Compound	Symmetry	Case	Method	Remark	Result
AlInPSb	P4̄m2	-	PBEsol	-	volume 27.0 Å³ per atom
HfMoSe4	C2/m	-	rVV10	-	density of states within about 0.2 eV of the Fermi level 0.592 states/eV per atom; spin polarisation near the Fermi level 6.17 %; largest spin moment on one atom 0.711 μB
PtSb₂Zr₆	P6̄2m	+3.6% biaxial strain parallel to (112̄0)	PBEsol	-	density of states within about 0.2 eV of the Fermi level 0.794 states/eV per atom; energy relative to the unstrained cell 32.83 meV/atom; mean in-plane stress, positive in tension 6.450 GPa
HfO₆Pb₂Ti	P4mm	-	r2SCAN	doubtful	mean electron effective mass 0.90 electron masses